Cu₂ZnGeTe₂S₂ in No. 42
functional: HSE06
energy of mixing from Cu2ZnGeTe4 and Cu2ZnGeS4 in the I-42m structure: 60.84 meV/atom